Computed values

Crystal; Symmetry; System; Functional; Result
ZrHf2S2Se4; C2/m, #12; -3% biaxial strain parallel to (001); r2SCAN+D3(BJ); calculated smallest direct gap 0.753 eV
Al2CdZn2; I4/mmm, #139; -; HISS; calculated band gap 0.00 eV
YHAt2; P63/mmc, #194; -; PET-MAD-S 1.6+D3(BJ) (machine-learned potential); "elastic constant C44 9.30 GPa; Poisson's ratio (Hill average) 0.242"
Pd2LaCaSb2; P-3m1, #164; -; r2SCAN; formation energy -1.13 eV per atom
Sn3HgPb2Se6; C2/m, #12; uniaxial [010] strain of -1%; PBEsol; calculated band gap 0.00 eV
Cr2O; P-3m1, #164; at the lattice parameters of V2O; HISS; "density of states within about 0.2 eV of the Fermi level 0.249 states/eV per atom; spin polarisation near the Fermi level 48.18 %; largest spin moment on one atom 2.074 μB"
MoHf2Zr; P4/mmm, #123; -; LAK; calculated band gap 0.00 eV
ScY3S4; Pm-3m, #221; -; PBEsol; bulk modulus 105 GPa